Rb₃NbF₈ in P6₃mc, no. 186 by DFT-r2SCAN → field gradient Vzz (Rb) -3.34 ×10²¹ V/m², field gradient's asymmetry (Rb) 0.04, quadrupole coupling size (Rb) 10.8 MHz, highest NQR line (Rb) 5.39 MHz, field gradient Vzz (Nb) -4.90 ×10²¹ V/m², field gradient's asymmetry (Nb) 0.00
Nb₂VB₄ in Immm, no. 71 by DFT-r2SCAN → quadrupole coupling size (V) 4.32 MHz, highest NQR line (V) 0.902 MHz
Zr₂PtCu in P2₁/m, no. 11 by DFT-r2SCAN → states at the Fermi level per eV per atom of its element (Zr 4d) 0.97, states at the Fermi level per eV per atom of its element (Pt 5d) 0.14, states at the Fermi level per eV per atom of its element (Cu 3d) 0.16
Sc₃IrGa₂Al₃ in P6̄2m, no. 189 by DFT-r2SCAN → field gradient Vzz (Sc) 1.49 ×10²¹ V/m², field gradient's asymmetry (Sc) 0.21, quadrupole coupling size (Sc) 7.92 MHz, highest NQR line (Sc) 1.69 MHz, field gradient Vzz (Ga) -4.52 ×10²¹ V/m², field gradient's asymmetry (Ga) 0.00
V4GeC2Sb in P-6m2, 121Sb Mössbauer spectrum by DFT-r2SCAN → isomer shift against InSb (Sb) -0.09 mm/s, quadrupole coupling (Sb) 11.13 mm/s, field gradient Vzz (Sb) -25.4 ×10²¹ V/m², field gradient's asymmetry (Sb) 0.00
MgHf3In4 in Pmna by DFT-r2SCAN → states at Fermi level with spin-orbit coupling 0.50 per eV per atom
Y₃Ag₄Zn₄ in Immm, no. 71 by DFT-r2SCAN → plasma frequency 4.71 eV, rms Fermi velocity 5.32 ×10⁵ m/s, resistivity times mean free path 12.7 ×10⁻¹⁶ Ω m², lowest plasma frequency 4.38 eV, highest plasma frequency 4.91 eV, resistivity times mean free path along best axis 11.1 ×10⁻¹⁶ Ω m²
LaTaB₄ in P6/mmm, no. 191 by DFT-r2SCAN → shear modulus 204 GPa, Young's modulus 459 GPa, Poisson ratio 0.13, density 9.02 g/cm³, hydrostatic bulk modulus 205 GPa, universal anisotropy index 0.13
Sc4Ir3Pt in R-3m by DFT-r2SCAN → states at Fermi level with spin-orbit coupling 0.57 per eV per atom, cohesive energy with spin-orbit coupling 6.16 eV/atom
NiPd₁₄Zn in Amm2, no. 38 by DFT-r2SCAN → site moments (Ni) 1.21 μB
Ba₃PuSe₇ in Imm2, no. 44 by r²SCAN+rVV10 → electron density of states mass 9.5 m_e, effective density of conduction states at 300 K 7.4e+20 per cm³, distance to the next conduction band of its spin 0.02 eV, distance to the conduction bottom of the other spin 0.47 eV, hole mass 1.2 m_e, hole density of states mass 0.88 m_e
C₁₀H₂₀CaN₂O₈S₂ in P1̄, no. 2 by r²SCAN+rVV10 → hole mass (at 17° from c) 14 m_e